Calculated properties

formula & symmetry & case & experiment & theory & remark & electron band mass [m_0] \\
\hline
C2I4 & P21/c & at 2 GPa & - & HSE06+D3 & doubtful & 0.79 \\
RbIBr2 & R-3m & on the lattice of KIBr2 & - & GGA-PBEsol & - & 0.67 \\
Pb$_{5}$CdSn$_{2}$Te$_{8}$ & Cm, No. 8 & - & - & N12 & - & 0.23 \\
fcc Ar & Fm-3m & at 1.5 GPa & Ar (solid, Fm-3m) at ambient pressure: electron mass 0.5 m_e (from Wannier series of Xe impurity, impurity exciton spectra) & SCAN & - & 0.53 \\